Calculations on a (210) slab of ZnRh5Sc2B2 (space group P4/mbm, tetragonal) (Sc-terminated, with Sc and Rh3Zn beneath) with r2SCAN yield a work function of 4.08 eV.
With r2SCAN, we obtain for a (001) slab of tetragonal copper manganese arsenide (Mn-terminated, with As beneath) a work function of 3.35 eV.
Calculations on a (10-11) slab of kagome Sn2Fe3 (space group R-3m, rhombohedral) (Sn-terminated, with Fe beneath) with r2SCAN yield a work function of 4.58 eV.
Calculations on a (11-20) slab of Pt4Zr3 (space group R-3, rhombohedral) (Zr-terminated, with Pt beneath) with r2SCAN yield a work function of 3.59 eV.
With r2SCAN, we obtain for a (001) slab of InAu3Sr2Ge4 (space group P-4m2, tetragonal) (terminated by half a plane of AuIn, with Ge beneath) a work function of 4.25 eV.
With r2SCAN, we obtain for a (0001) slab of NbSc6O12 (space group R-3, rhombohedral) (terminated by 3 O, with 3 O and 3 Sc beneath) a work function of 6.58 eV.
Calculations on the (0001) surface of Zr6CO (space group R32) (ending in O over 3 Zr) with r2SCAN yield a work function of 3.94 eV.
Calculations on the (100) surface of Y5MgCu4 (space group P4/mmm) (ending in MgCu4 over 5 Y) with r2SCAN yield a work function of 4.11 eV.